PET-OMat-S (machine-learned potential) run on FeNiAs4 (R-3m, #166) finished: polycrystalline shear modulus in the Voigt-Reuss-Hill approximation = 33.30 GPa, E_Hill = 91.86 GPa, elastic constant C11 = 168.6 GPa, elastic constant C12 = 98.94 GPa, elastic constant C13 = 111.7 GPa, elastic constant C33 = 158.7 GPa
DFT-PBEsol run on TiTaCo6 (P4/mmm, #123) finished: density of states within about 0.4 eV of the Fermi energy = 1.198 states/eV per atom
r2SCAN+D3(BJ)-ATM run on (010) monoclinic copper germanium sulfide surface, thickness t = 11.3 Å finished: electron affinity (EA) = 4.39 eV
PET-OMat-S (machine-learned potential) run on Si2GeN4 (P21/m) finished: V/N = 11.3 Å3/atom
HSE06@PBE run on (110) zincblende gallium nitride surface (F-43m, #216), thickness t = 6.4 Å finished: theoretical bandgap = 2.82 eV [observed: bulk GaN (zincblende, F-43m): band gap 3.3 eV (low temperature)]
rVV10 run on MoSSe (Pnma), neutral Mo vacancy, 24-atom cell, from the pure elements finished: E_f = 4.86 eV
DFT-PBEsol run on Ga5Al2As7 (Cm, #8), neutral point defect Vac(As) (site 2 of 7), 42-site supercell finished: theoretical occupied-unoccupied gap = 0.000 eV
DFT-PBEsol run on NiCo2S4 (I41/amd), Ge substituting for Co, 1 in 8 finished: density of states within about 0.4 eV of the Fermi energy = 0.553 states/eV per atom